Calculated properties

GeSc4Se7 in P-3m1, +0.75% uniaxial strain along [11-20] by r2SCAN+rVV10 → lattice parameter along the a axis 3.883 Å, unit-cell edge length c 22.00 Å, theoretical density 4.632 g/cm^3, ⟨dNN⟩ 2.671 Å, minimum first-shell distance around Se 2.603 Å, distance from Se to its farthest first-shell neighbor 2.874 Å
intermetallic Ag2CuIn4 in C2/m, at 2 GPa by r²SCAN → lattice parameter along the a axis 12.39 Å, unit cell dimension b 4.319 Å, unit-cell edge length c 5.713 Å, theoretical density 8.511 g/cm^3, ⟨dNN⟩ 2.664 Å, minimum first-shell distance around Cu 2.628 Å